When a Ga atom (bonded to 4 O; 3.76 Å from the defect) at interstitial H (charge -1; as a hydroxyl; nearest metals Zn at 2.4 Å, Zn at 2.4 Å, Zn at 2.6 Å, Zn at 2.7 Å and Zn at 3.2 Å) in amorphous GaZnO_x (Ga/Zn = 1/1) is calculated with HSE06 on r2SCAN geometries (remark: such values missed their lab check; a learned potential made the glass; metals trap two of the electrons; includes a lasting rearrangement of the glass), the C_Q (e²qQ/h) of ⁷¹Ga is 27.8 MHz. We ran LAK on r2SCAN geometries on a Ga atom (bonded to 4 O at 1.82 to 1.90 Å) (the 2nd highest in coupling of 4 such) in amorphous GaZnO_x (Ga/Zn = 2/1) (defect-free, quenched sample 7) (remark: such values missed their lab check; a learned potential made the glass) and found that its C_Q (e²qQ/h) of ⁷¹Ga is 15.2 MHz. When a Ga atom (bonded to 5 O; to 6 O without the defect; 2.24 Å from the defect) at an O vacancy holding two H (charge +2; as one H on metal and a hydroxyl; the missing O was bonded to 1 In and 2 Ga; nearest metals Ga at 1.9 Å, Ga at 2.2 Å, In at 2.8 Å, In at 3.4 Å and In at 3.5 Å) in amorphous multicomponent oxide with In, Ga and Zn cations in a mole ratio of 3:1:1 is calculated with LAK on r2SCAN geometries (remark: such values missed their lab check; a learned potential made the glass), the C_Q (e²qQ/h) of ⁷¹Ga is 21.8 MHz. We ran r²SCAN on a Ga atom (bonded to 4 O; to 5 O without the defect; 3.11 Å from the defect) at an O vacancy with one H 2.8 Å away (charge -1; as H on metal; the missing O was bonded to 3 Ga; the metals nearest to the vacant site are Ga at 1.5 Å, Ga at 1.6 Å, Ga at 2.3 Å, Ga at 2.9 Å and Ga at 3.1 Å) in amorphous GaZnO_x (Ga/Zn = 5/1) (remark: such values missed their lab check; a learned potential made the glass; metals trap two of the electrons) and found that its C_Q (e²qQ/h) of ⁷¹Ga is -20.5 MHz and its EFG tensor asymmetry is 0.81. We ran r²SCAN on a Ga atom (bonded to 4 O; 2.44 Å from the defect) at interstitial H (charge +1; as a hydroxyl; nearest metals Ga at 2.3 Å, Zn at 2.4 Å, Ga at 2.4 Å, Ga at 2.6 Å and Zn at 2.7 Å) in amorphous Ga-Zn oxide (Ga:Zn = 1:2) (remark: such values missed their lab check; a learned potential made the glass; the sign means little, as η is near 1) and found that its C_Q (e²qQ/h) of ⁷¹Ga is 12.5 MHz and its EFG tensor asymmetry is 0.94. When a Ga atom (bonded to 5 O at 1.89 to 2.13 Å) in amorphous InGaO_x (In/Ga = 1/2) (defect-free, quenched sample 5) is calculated with r2SCAN with semicore states (remark: such values missed their lab check; a learned potential made the glass), the C_Q (e²qQ/h) of ⁷¹Ga is -14.5 MHz. We ran r²SCAN on a Ga atom (bonded to 5 O; 2.87 Å from the defect) at an O vacancy holding two H (charge 0; as two H on metals; the missing O was bonded to 1 In, 1 Ga and 1 Zn; nearest metals Zn at 2.1 Å, Ga at 2.2 Å, In at 2.6 Å, Ga at 2.8 Å and Zn at 3.1 Å) in amorphous multicomponent oxide with In, Ga and Zn cations in a mole ratio of 1:4:1 (remark: such values missed their lab check; a learned potential made the glass) and found that its C_Q (e²qQ/h) of ⁷¹Ga is 23.2 MHz and its EFG tensor asymmetry is 0.43. We ran HSE06 on r2SCAN geometries on a Ga atom (neighbours O at 1.83, 1.90 and 1.91 Å; H at 1.52 Å; nearest metal Zn at 2.85 Å; 1.52 Å from the defect) at an O vacancy holding one H (charge -1; as H on metal; the missing O was bonded to 1 In, 1 Ga and 1 Zn; nearest metals Zn at 1.7 Å, In at 1.9 Å, Ga at 2.3 Å, Ga at 2.6 Å and Ga at 3.1 Å) in a-InGaZnO₄ (remark: such values missed their lab check; a learned potential made the glass; it may ionize in a larger cell; metals trap two of the electrons, and in HSE06 such forms are almost never as stable as charge +1) and found that its C_Q (e²qQ/h) of ⁷¹Ga is -37.0 MHz and its EFG tensor asymmetry is 0.43. We ran LAK on r2SCAN geometries on a Ga atom (bonded to 4 O; 3.81 Å from the defect) at an O vacancy holding one H (charge +1; as H on metal; the missing O was bonded to 3 Ga; nearest metals Ga at 1.9 Å, Ga at 2.0 Å, Ga at 2.4 Å, Ga at 2.8 Å and Ga at 3.6 Å) in a-Ga₂O₃ (remark: such values missed their lab check; a learned potential made the glass) and found that its C_Q (e²qQ/h) of ⁷¹Ga is 28.2 MHz. We ran r²SCAN on a Ga atom (bonded to 4 O; 3.09 Å from the defect) at interstitial H (charge +1; as a hydroxyl; nearest metals Zn at 2.3 Å, Ga at 2.5 Å, Ga at 2.6 Å, Zn at 2.7 Å and Ga at 3.1 Å) in amorphous multicomponent oxide with In, Ga and Zn cations in a mole ratio of 1:3:6 (remark: such values missed their lab check; a learned potential made the glass) and found that its C_Q (e²qQ/h) of ⁷¹Ga is 15.9 MHz and its EFG tensor asymmetry is 0.51. We ran HSE06 on r2SCAN geometries on a Ga atom (neighbours O at 1.87, 1.89, 1.95 and 1.98 Å; H at 1.93 Å; nearest metal In at 3.03 Å; 1.93 Å from the defect) at an O vacancy with one H 2.6 Å away (charge -1; as H on metal; the missing O was bonded to 3 In and 1 Ga; the metals nearest to the vacant site are In at 1.7 Å, Ga at 2.2 Å, In at 2.2 Å, Ga at 2.5 Å and Ga at 3.5 Å) in amorphous In-Ga oxide (In:Ga = 2:1) (remark: such values missed their lab check; a learned potential made the glass; metals trap two of the electrons, and in HSE06 such forms are almost never as stable as charge +1) and found that its C_Q (e²qQ/h) of ⁷¹Ga is 11.0 MHz and its EFG tensor asymmetry is 0.34. When a Ga atom (neighbours O at 1.79, 1.83, 1.84 and 1.86 Å; nearest metal Ga at 2.71 Å; 2.2 Å from the defect) at an O vacancy (charge +2; the missing O was bonded to 1 In and 2 Ga; nearest metals Ga at 2.2 Å, Ga at 2.4 Å, Ga at 2.8 Å, Ga at 2.8 Å and In at 2.9 Å) in amorphous In-Ga oxide (In:Ga = 1:5) is calculated with r²SCAN (remark: such values missed their lab check; a learned potential made the glass), the C_Q (e²qQ/h) of ⁷¹Ga is -12.2 MHz and the EFG tensor asymmetry is 0.81. We ran r²SCAN on a Ga atom (bonded to 5 O and 1 H; to 5 O without the defect; 1.73 Å from the defect) at interstitial H (charge -1; as H on metal; nearest metals Ga at 1.5 Å, Ga at 1.7 Å, Ga at 2.9 Å, In at 3.0 Å and In at 3.3 Å) in amorphous InGaO_x (In/Ga = 1/1) (remark: such values missed their lab check; a learned potential made the glass; usually not the lowest form at this charge) and found that its C_Q (e²qQ/h) of ⁷¹Ga is -9.7 MHz and its EFG tensor asymmetry is 0.54. When a Ga atom (bonded to 4 O; 3.20 Å from the defect) at an O vacancy holding one H (charge -1; as H on metal; the missing O was bonded to 3 In and 1 Ga; nearest metals Ga at 1.7 Å, In at 1.9 Å, In at 2.4 Å, In at 2.5 Å and In at 3.6 Å) in amorphous InGaO_x (In/Ga = 3/1) is calculated with HSE06 on r2SCAN geometries (remark: such values missed their lab check; a learned potential made the glass; it may ionize in a larger cell; metals trap two of the electrons, and in HSE06 such forms are almost never as stable as charge +1; the sign means little, as η is near 1), the C_Q (e²qQ/h) of ⁷¹Ga is -20.5 MHz. We ran LAK on r2SCAN geometries on a Ga atom (bonded to 4 O; 3.04 Å from the defect) at an O vacancy holding one H (charge +1; as H on metal; the missing O was bonded to 1 In and 2 Ga; nearest metals Ga at 1.7 Å, In at 2.7 Å, Ga at 2.9 Å, Ga at 3.0 Å and Zn at 3.1 Å) in amorphous multicomponent oxide with In, Ga and Zn cations in a mole ratio of 1:2:1 (remark: such values missed their lab check; a learned potential made the glass) and found that its C_Q (e²qQ/h) of ⁷¹Ga is 18.8 MHz. When a Ga atom (bonded to 4 O; 3.57 Å from the defect) at an O vacancy holding one H (charge +1; as H on metal; the missing O was bonded to 1 In, 1 Ga and 2 Zn; nearest metals In at 2.0 Å, Zn at 2.1 Å, Zn at 2.3 Å, Ga at 2.5 Å and In at 3.6 Å) in amorphous multicomponent oxide with In, Ga and Zn cations in a mole ratio of 3:2:1 is calculated with LAK on r2SCAN geometries (remark: such values missed their lab check; a learned potential made the glass; includes a lasting rearrangement of the glass), the C_Q (e²qQ/h) of ⁷¹Ga is 15.0 MHz. We ran r2SCAN with semicore states on a Ga atom (bonded to 4 O at 1.80 to 1.93 Å) in amorphous Ga-Zn oxide (Ga:Zn = 1:5) (defect-free, quenched sample 7) (remark: such values missed their lab check; a learned potential made the glass) and found that its C_Q (e²qQ/h) of ⁷¹Ga is 37.5 MHz. When a Ga atom (bonded to 4 O; 3.00 Å from the defect) at an O vacancy holding one H (charge +1; as H on metal; the missing O was bonded to 1 In, 2 Ga and 1 Zn; nearest metals Ga at 1.8 Å, Zn at 2.2 Å, In at 2.4 Å, Ga at 3.1 Å and Zn at 3.5 Å) in amorphous multicomponent oxide with In, Ga and Zn cations in a mole ratio of 2:3:1 is calculated with HSE06 on r2SCAN geometries (remark: such values missed their lab check; a learned potential made the glass; includes a lasting rearrangement of the glass; the sign means little, as η is near 1), the C_Q (e²qQ/h) of ⁷¹Ga is -22.1 MHz. We ran r²SCAN on a Ga atom (bonded to 4 O; 3.76 Å from the defect) at an O vacancy (charge +2; the missing O was bonded to 4 Zn; nearest metals Zn at 1.9 Å, Zn at 2.0 Å, Zn at 2.2 Å, Zn at 2.5 Å and Zn at 3.4 Å) in amorphous multicomponent oxide with In, Ga and Zn cations in a mole ratio of 1:1:4 (remark: such values missed their lab check; a learned potential made the glass; includes a lasting rearrangement of the glass) and found that its C_Q (e²qQ/h) of ⁷¹Ga is -10.8 MHz and its EFG tensor asymmetry is 0.36.